First-principles data

| Crystal | System | Functional | Remark | Result |
|---|---|---|---|---|
| Zn-substituted wurtzite Al0.75Sc0.25N, 6.25% on cation sites, with 2.08% of N sites vacant to compensate | stress-free, one quasi-random Al33Sc12Zn3N47 cell, single domain | r²SCAN | not checked against measurements | elastic constant C11 303 GPa; elastic constant C12 137 GPa; elastic constant C13 118 GPa; elastic constant C33 241 GPa; elastic constant C44 92 GPa |
| ZrO2:Sc (Pca2₁, 6.25% cation-site substitution, 1.56% of O sites vacant for charge balance) | (111) film at -2% biaxial strain, one quasi-random Zr30Sc2O63 cell, single domain, axis 1 the long one and 3 along the polarization as counted from fluorite | LDA | not checked against measurements | elastic constant C11 419 GPa; elastic constant C22 396 GPa; elastic constant C33 378 GPa; elastic constant C23 141 GPa; elastic constant C13 152 GPa; elastic constant C12 192 GPa |
| wurtzite GaN with 8.33% Ca and 8.33% Hf on the cation sublattice | (0001) film at -2% biaxial strain, one quasi-random Ga40Ca4Hf4N48 cell, single domain | r²SCAN | not checked against measurements | elastic constant C11 321 GPa; elastic constant C12 152 GPa; elastic constant C13 114 GPa; elastic constant C33 335 GPa; elastic constant C44 73 GPa |
| wurtzite GaN with 8.33% Li and 8.33% P on the cation sublattice | stress-free, one quasi-random Ga40Li4P4N48 cell, single domain | r²SCAN | not checked against measurements | elastic constant C11 313 GPa; elastic constant C12 114 GPa; elastic constant C13 86 GPa; elastic constant C33 314 GPa; elastic constant C44 85 GPa |
| wurtzite GaN with B on 25% of the cation sites | stress-free, one quasi-random Ga36B12N48 cell, single domain | PBEsol | not checked against measurements | elastic constant C11 410 GPa; elastic constant C12 142 GPa; elastic constant C13 103 GPa; elastic constant C33 406 GPa; elastic constant C44 110 GPa |
| Hf0.25Zr0.75O2:Sr (Pca2₁, 3.12% cation-site substitution, 1.56% of O sites vacant for charge balance) | stress-free, one quasi-random Zr24Hf7SrO63 cell, single domain, axis 1 the long one and 3 along the polarization as counted from fluorite | r2SCAN+rVV10 | not checked against measurements | elastic constant C11 366 GPa; elastic constant C22 368 GPa; elastic constant C33 364 GPa; elastic constant C23 120 GPa; elastic constant C13 111 GPa; elastic constant C12 142 GPa |
| La-doped wurtzite Al0.67Sc0.33N with La on 8.33% of cation sites | (0001) film at +1% biaxial strain, one quasi-random Al28Sc16La4N48 cell, single domain | r²SCAN | not checked against measurements | elastic constant C11 247 GPa; elastic constant C12 129 GPa; elastic constant C13 118 GPa; elastic constant C33 197 GPa; elastic constant C44 87 GPa |
| HfO2:Yb (Pca2₁, 12.5% cation-site substitution, 3.12% of O sites vacant for charge balance) | stress-free, one quasi-random Hf28Yb4O62 cell, single domain, axis 1 the long one and 3 along the polarization as counted from fluorite | r2SCAN+rVV10 | not checked against measurements | elastic constant C11 356 GPa; elastic constant C22 393 GPa; elastic constant C33 397 GPa; elastic constant C23 135 GPa; elastic constant C13 118 GPa; elastic constant C12 152 GPa |